crystal	space group	theory	result
Mg3SeTe2	P-3m1	DFT-r2SCAN	softest optical mode frequency at q = 0 (negative if unstable) 64.73 1/cm
ordered Cd₀.₄Zn₀.₆Se₀.₆Te₀.₄	R3m, #160	Stillinger-Weber (force field)	volume 26.8 Å3/atom